Simulation summary

Compound & Space group & Theory & Remark & Result \\
\hline
C21H15ClO & Cc & HSE & - & calculated smallest direct gap 2.92 eV; bandgap calculated with spin–orbit coupling (SOC) 2.89 eV \\
Co(C4H6N8)(N3)2 & P-1 & HSE & - & calculated smallest direct gap 3.53 eV \\
Li2MnSiO4(CO3) & P2_1/m & HSE & - & calculated smallest direct gap 3.55 eV \\
CaCoSnO4 & Imma & HSE & - & calculated smallest direct gap 3.20 eV; bandgap calculated with spin–orbit coupling (SOC) 3.15 eV \\
lithium ytterbium vanadium fluoride Li2YbVF8 & I-4 & HSE & - & calculated smallest direct gap 4.21 eV \\
CdGeTeO6 & P-31c & HSE & - & calculated smallest direct gap 3.93 eV; bandgap calculated with spin–orbit coupling (SOC) 3.84 eV; calculated lowest direct bandgap including spin-orbit interaction 3.92 eV \\
TlInPo2 & I4/mcm & HSE & - & calculated smallest direct gap 0.61 eV; bandgap calculated with spin–orbit coupling (SOC) 0.25 eV; calculated lowest direct bandgap including spin-orbit interaction 0.31 eV \\
Na2NpPuN4 & P2/m & HSE & - & calculated smallest direct gap 1.39 eV \\
Nd2AlO3N & I4mm & HSE & 4f levels left out & calculated smallest direct gap 2.08 eV \\
C8H14N4O & P-1 & HSE & - & calculated smallest direct gap 4.15 eV; bandgap calculated with spin–orbit coupling (SOC) 4.11 eV \\
holmium copper sulfide HoCuS2 & Pnma & r²SCAN & 4f levels left out & calculated smallest direct gap 1.96 eV \\
strontium palladium americium oxide Sr2PdAmO6 & P2_1/c & HSE & - & calculated smallest direct gap 1.84 eV \\
Li2PbSnSeS3 & Cm & r²SCAN & - & calculated smallest direct gap 2.50 eV; bandgap calculated with spin–orbit coupling (SOC) 1.72 eV \\
sodium tantalum vanadium oxide NaTaVO5 & C2/c & HSE & - & calculated smallest direct gap 2.42 eV; bandgap calculated with spin–orbit coupling (SOC) 2.29 eV \\
CaMg2(SO4)3 & P6_3/m & HSE & - & calculated smallest direct gap 7.94 eV; bandgap calculated with spin–orbit coupling (SOC) 7.84 eV \\
C6H13Cl2NO2PtS & P-1 & HSE & - & calculated smallest direct gap 4.69 eV; bandgap calculated with spin–orbit coupling (SOC) 4.51 eV; calculated lowest direct bandgap including spin-orbit interaction 4.60 eV \\